Computed values

formula	symmetry	system	method	remark	result
breaking of the silicon-silicon bond in Si(SiH3)2(OH)-SiH3 (a molecular model of silicon) by the F⁻ ion in water	-	extra explicit waters: 2, etchant: 1 M, mechanism: associative	DLPNO-CCSD(T)/CBS//B3LYP-D4 plus ωB97M-V/SMD solvation	this method missed its lab check	reactant-complex free energy at 25 °C, referenced to the free reactants 0.3 kJ mol⁻¹; free energy of the Si–F bond-forming transition state TS1 relative to the isolated reactants at 25 °C 40.1 kJ mol⁻¹; free-energy difference at 25 °C (first intermediate, an adduct, minus separated reactants) 25.7 kJ mol⁻¹; ΔG‡ of TS2 (Si–Si scission, 25 °C) measured from the separated reactants 54.6 kJ mol⁻¹; second-intermediate free energy referenced to the free reactants (bond broken, entering group bonded to the centre, 25 °C) 44.3 kJ mol⁻¹; Gibbs free energy change from the separated reactants to the product complex at 25 °C -66.5 kJ mol⁻¹
O dangling bond (backed by one Si) with added H near the interface of SiO2 on Si0.75Ge0.25(110) strained to Si	-	5.8 Å into the a-SiO2 from interface 1	HSE06	one site in one model	net spin moment, q = 0 0.00 Bohr magnetons
rearranged form of fluorinated monoclinic HfO2(-111), with F, after replacing 1.5 O per nm² by 2 F each	-	reaction O(surface) + 2 HF(g) → 2 F(surface) + H2O(g), 1.31 nm² cell	rev-vdW-DF2//r2SCAN+rVV10	not checked against measurements; a rebuilt layer, which a real surface needn't reach	average reaction energy from zero to this coverage -1.17 eV; average reaction energy from 0.8 per nm² to this coverage -1.23 eV
Ruddlesden-Popper Sr3Ti2O7	-	(001) film at +0.5% biaxial strain, space group I4/mmm, the ideal Ruddlesden-Popper cell's axes a ≤ b	LDA	not checked against measurements	a-axis length 3.869 Å; lattice parameter b 3.869 Å; c-axis length 19.967 Å; V per formula unit 149.44 Å^3; mean angle subtended at a shared anion by adjacent octahedral cations 178.4 degrees
single As-for-Ni substitution 3.8 Å under the terminating Si plane of NiSi2(111)	-	-	rev-vdW-DF2	-	height of the arsenic atom over the uppermost atoms of the pristine surface -3.54 Å; As offset from the lattice site 0.27 Å; closest arsenic–silicon contact distance 2.53 Å; Bader effective charge of As -0.66 e; greatest distance moved by a host atom 0.53 Å
Mo_n cluster (n = 4) adsorbed on a 1T-phase HfS2 monolayer	-	lowest-energy structure found, unreacted with the surface	rev-vdW-DF2	the same calculation in r2SCAN+rVV10 missed its lab check; rests on an intact structure that is metastable against reacting with the surface	Eb/n relative to isolated adatoms (positive = attractive) 0.43 eV; dissociation energy for loss of one atom as an isolated adatom 1.55 eV; E/atom above the bulk metal 2.25 eV; Eb/n relative to isolated gas-phase atoms (positive = bound) 4.51 eV; E_frag (2 + 2 atoms, fragments adsorbed) 2.91 eV
clean W(110) surface	-	reaction HfCp(NMe2)3 → C11H22HfN3* + H* (by C-H scission; HfCp(NMe2)3 = (cyclopentadienyl)tris(dimethylamido)hafnium) at a full inhibitor layer of hexafluoroacetylacetone (enol) (bound by Hhfac → C5HO2F6* + ½ H2; 2.0 per nm²), slab cell with a surface area of 1.48 nm²	optB88-vdW//r2SCAN+rVV10	not checked against measurements	ETS − E(separated reactants) -0.57 eV; Ea from the adsorbed state 0.61 eV; change in transition-state energy due to the inhibitor (inhibited − uninhibited, most favorable site on each) 1.96 eV
rock salt-type AlN:Y (4.17% of cations)	-	fully relaxed, single Al46Y2N48 SQS	r2SCAN+rVV10	not checked against measurements	cell length a 4.084 Å
magnesium oxide (MgO)	-	rhodium-for-magnesium substitution (Rh_Mg)	HSE06	-	nearest-neighbour distance dNN of Rh (neighbour: O), charge +2 1.98 Å; off-centre displacement of the Rh atom at charge +2 0.01 Å; nearest-neighbour distance dNN of Rh (neighbour: O), charge +1 2.06 Å; off-centre displacement of the Rh atom at charge +1 0.01 Å; nearest-neighbour distance dNN of Rh (neighbour: O), charge 0 2.12 Å; off-centre displacement of the Rh atom at charge 0 0.00 Å
Si-terminated CoSi2(111) with an adlayer of F atoms	-	lateral cell area: 1.12 nm²	RPBE//rev-vdW-DF2	not checked against measurements; the surface itself rearranges	adlayer formation energy per adsorbate at 13.5/nm², with gas-phase F2 as the reference state -3.48 eV
gas-phase dissociative ionization e⁻ + Hf(tBu)Cl3 → Hf(tBu)Cl2 + Cl⁺ + 2 e⁻	-	-	ωB97M-V//ωB97X-D3(BJ)	not checked against measurements	thermochemical reaction threshold ΔE(0 K) 18.42 eV
alpha-quartz SiO2	P3221	Al on Si's site next to interstitial H, charge +1, spin 1/2, about C1 symmetry, nucleus: H with 1 O at 0.98 Å, part of the defect, 3.33 Å from the atom with the most spin	PBEsol on HSE06 geometries	HSE06, which gave the structure, may spread the hole too far	isotropic ¹H HFCC a_iso 0.11 MHz; ¹H anisotropic hyperfine constant b (A∥ = a + 2b) 1.04 MHz; site spin magnetisation (Voronoi-cell integration) -0.001 electrons
thermal ALD of Ru on Ru(10-15) from Ru(C2H5)Cp(CO)2, then O2	-	doses: 10 Pa for 2 s then 100 Pa for 10 s, with 5 s purges	a mean-field microkinetic model on r2SCAN+rVV10//rev-vdW-DF2 (worse than guessing on published processes)	this model missed its lab check; every site acts as a step edge in the model; the precursor already loosens a ligand as it lands; the model has no sink for the precursor's carbon, so any that stays limits growth; saturation is unsure, as dense layers rebuild the surface; no growth of Ru, with solid RuO2 favoured; that may be false, as this functional puts deposition too far uphill	net GPC (Ru, 100 °C) 0.00 atoms/nm²
atomic H adsorbed on Al-terminated RuAl(100) precovered with 9.3 Al per nm²	-	lateral cell area: 1.07 nm²	RPBE//rev-vdW-DF2	the same calculation in rev-vdW-DF2 missed its lab check on clean surfaces	formation energy referenced to gas-phase H2 0.07 eV; coverage-induced change in adsorption energy from the clean surface (positive if weaker) 0.23 eV
clean C54-TiSi2(001)	-	Cl atom (in Cl3Si; bonded to Si) of reacted SiCl4 (split into Cl3Si (on Si and Ti) and Cl (on Ti)), at a coverage of 0.64/nm²	PBEsol ΔSCF on r2SCAN+rVV10 geometries	not checked against measurements; the thin slab distorts; the surface is metastable, as it has a lower form; other products may be lower	Cl 2p3/2 core-electron binding energy shift (ΔCEBE) relative to Cl bound to Si in an isolated SiCl4 molecule once the adsorbate-free substrate's work function is added -2.92 eV
amorphous oxide with a metal composition of In:Ga:Zn = 1:2:1	-	O atom (bonded to 1 In and 2 Ga; 2.68 Å from the defect) at interstitial H (charge +1; as a hydroxyl; nearest metals Zn at 2.4 Å, In at 2.6 Å, In at 2.6 Å, Ga at 2.9 Å and Ga at 3.0 Å)	LAK on r2SCAN geometries	such values missed their lab check; a learned potential made the glass	C_Q (e²qQ/h) of ¹⁷O 5.13 MHz
the gas-phase oxidative addition RhCl(CO)2 + N2H4 → Rh(NH2)2Cl(CO)2	-	-	ωB97X-D3(BJ)	spin-contaminated	entropy of activation at 298 K with respect to the free reactants (singlet channel, 1 bar standard state) -174.8 J/(mol K); zero-point energy correction to the activation enthalpy from separated reactants (singlet pathway) -3.8 kJ mol⁻¹
VO3	C2/m	-	rev-vdW-DF2	has imaginary modes; open d shells are described poorly without a U; only collinear orders in a small cell were searched	net moment m per formula unit 0.49 Bohr magnetons; maximum atomic magnetic moment μ_max 0.96 Bohr magnetons
amorphous GeO2	-	reaction Ge-O + HF → Ge-F + H-O of one molecule with one Ge-O bond, mean over 3 typical bonds	r2SCAN+rVV10	barely checked against measurements; a learned potential made the glass; probably about 0.2 eV too low, to judge by coupled cluster on molecules; at some sites the attacked bond doesn't fully break	transition-state energy relative to the gas-phase molecule and pristine glass 0.36 eV; activation energy Ea from the lowest-energy pre-reaction state at the bond 0.87 eV
Si4O5N2-on-silicon system with (001) substrate orientation	-	Si atom (bonded to 3 Si at 2.36 to 2.41 Å; 2.3 Å from the defect's centre; 3.2 Å into the Si from the interface) at a Si vacancy (charge 0; 1.8 Å into the Si from the interface) in a stack	r2SCAN ΔSCF on HSE06 geometries	atoms' shifts narrowly missed their lab check; one small model of the interface; atoms move off their sites; the frozen core made Si's shifts 12% too large in test molecules	ΔBE(Si 2p) vs. the interior mean of defect-free Si -0.91 eV
the reaction HCOO* → CO2* + H* on Cu(111)	-	-	rev-vdW-DF2	this method missed its lab check	ETS − EIS, with the adsorbed reactant as initial state 1.09 eV
amorphous In-Zn-O (In:Zn = 1:1) containing one interstitial O2 molecule	-	at a site beside a void where it rests at charge 0 as a triplet O2 molecule, with O bonded to Zn at 2.39 Å, and O bonded to Zn at 2.46 Å	HSE06	a learned potential made the glass; not checked against measurements, and a related check on crystals missed; one site in one model; includes a lasting rearrangement of the glass	(0/-2) charge transition level below the CBM 0.44 eV; (-1/-2) charge transition level below the CBM 0.26 eV
gaseous Ru(PhEt)⁺	-	doublet, cation of: (ethylbenzene)ruthenium	ωB97X-D3(BJ)	-	zero-point vibrational energy 4.407 eV
asymmetric Σ3 [1-10] tilt boundary in NaCl-type HfN with (11-1) of one grain facing (-1-15) of the other	-	-	RPBE	not checked against measurements	ideal work of separation 2.21 J/m2
A-type La2O3	-	vacancy–germanium defect pair (V_La–Ge_La), energetically preferred configuration in each charge state	HSE06	energies and stresses disagree on it; not checked against measurements	V_rel (q = -2, EF = VBM) 0.9 Å^3; relaxation volume at charge -2, Fermi level at the bottom of the conduction band -0.8 Å^3
gas-phase ion-pair formation e⁻ + YCl2(SMe) → YCl(SMe)⁺ + Cl⁻ + e⁻	-	-	CCSD(T)//ωB97X-D3(BJ)	not checked against measurements	thermochemical reaction threshold ΔE(0 K) 8.03 eV
O-vacancy defect in amorphous InGaZnO4	-	site average, EF at the conduction-band edge, referenced to ½O2	DD-PBE0	a learned potential made the glass; not checked against measurements; some of its traps are shallow in r2SCAN, and may ionise in a larger cell	formation energy at charge 0 3.57 eV
nickel silicide (NiSi)	Pnma, orthorhombic	free-standing 0.67 nm thick (010) film, 4 layers of atoms, upper face decorated with ordered fluorine adatoms at an areal density of 3.5 nm⁻²	PBEsol on rescaled r2SCAN geometries	not checked against measurements	energy of adsorption per fluorine atom from 1/2 F2, negative when bound, neglecting zero-point vibrations -4.21 eV
O vacancy near the monoclinic-HfO2(001)/amorphous-SiO2 interface	-	6.0 Å into the amorphous SiO2 from interface 1, total charge 0, reaction: Si-Si + H2 → Si-H + H-Si	r2SCAN+rVV10	one path at one site in one model; an end point may not be fully relaxed; not checked against measurements	reverse energy barrier 2.51 eV
SrF2 surface with (111) orientation	-	reaction Sr* + 2 F* + 2 SiH4(g) → Sr vacancy + SrH2(g) + 2 SiH3F(g) at a top Sr atom (originally bonded to 7 F), A = 1.29 nm² per surface cell	r2SCAN+rVV10	this method missed its lab check on which materials etch	overall energy of reaction per atom etched 9.14 eV
interstitial O2 molecule in a-InGaZnO of composition In:Ga:Zn = 5:1:6	-	adjacent to a void, where the charge 0 state is a triplet O2 molecule with no metal bound to either O, Fermi energy at the conduction band edge, relative to gaseous O2	DD-PBE0	a learned potential made the glass; not checked against measurements, and a related check on crystals missed; without dispersion; one site in one model	formation energy at charge 0 1.34 eV; formation energy at charge -1 0.23 eV
Si-terminated CrB-type CaSi(110) with a flat, clean surface	-	cut with its top layer 0.57 Å above the next (Si) layer, primitive surface cell	r2SCAN	not checked against measurements	share of reflected electrons that change band 0.00